{"formula": "surface-fluorinated monoclinic HfO2(001) bearing 7.6 bridging fluorine atoms per square nanometer", "case": "C atom (bonded to O and Mo; one of 6 alike) of intact adsorbed Mo(CO)6, θ = 0.95 nm⁻²", "xc": "r2SCAN ΔSCF on r2SCAN+rVV10 geometries", "remark": "its lab check passed, but had no case like this; one of several forms of this termination; the surface is metastable, as it has a lower form", "core-level C 1s binding energy (from the vacuum level of the adsorbate-free surface, calibrated to one measured line) [eV]": 293.58}